First-principles data

r2SCAN+rVV10 run on triclinic BBaS3 (P1) finished: valence-band separation E_v1 − E_v2 = 0.22 eV
r²SCAN run on rhombohedral ordered Cd0.2Zn0.8Se (R3m) finished: valence-band separation E_v1 − E_v2 = 0.00 eV
r2SCAN+rVV10 run on monoclinic LaP2Se6Tl (P2_1/c) finished: valence-band separation E_v1 − E_v2 = 0.00 eV
r²SCAN run on Ca2Ti3O8 (P63mc) finished: valence-band separation E_v1 − E_v2 = 0.00 eV
r²SCAN run on monoclinic potassium scandium titanium sulfide (K2Sc2TiS6) (C2/m) finished: valence-band separation E_v1 − E_v2 = 0.00 eV
r²SCAN run on cubic AsCl15Zr6 (Im-3m) finished: valence-band separation E_v1 − E_v2 = 0.00 eV
r2SCAN+rVV10 run on monoclinic rubidium holmium yttrium selenide (Rb3HoY2Se6) (C2/m) finished: valence-band separation E_v1 − E_v2 = 0.00 eV
r2SCAN+rVV10 run on rhombohedral ILiMgSe (R3m) finished: valence-band separation E_v1 − E_v2 = 0.00 eV
r²SCAN run on SrAg2PdF6 (P21/c) finished: valence-band separation E_v1 − E_v2 = 0.00 eV
r2SCAN+rVV10 run on rhombohedral rubidium potassium gold antimonide (Rb2KAu3Sb2) (R-3m) finished: valence-band separation E_v1 − E_v2 = 0.11 eV
r²SCAN run on trigonal BiCaO6Sb (P-31c) finished: valence-band separation E_v1 − E_v2 = 0.00 eV
r²SCAN run on orthorhombic Bi3Cl2KO4 (Amm2) finished: valence-band separation E_v1 − E_v2 = 0.03 eV
r²SCAN run on YTi2TaO8 (C2/m) finished: valence-band separation E_v1 − E_v2 = 0.42 eV
r2SCAN+rVV10 run on monoclinic C6H15Cl3N3Sc (P2_1/m) finished: valence-band separation E_v1 − E_v2 = 0.00 eV
r2SCAN+rVV10 run on K2AgAuCl6 (C2/m) finished: valence-band separation E_v1 − E_v2 = 1.18 eV
r²SCAN run on tetragonal rubidium actinium niobium oxide (RbAcNb2O7) (P4/mmm) finished: valence-band separation E_v1 − E_v2 = 0.00 eV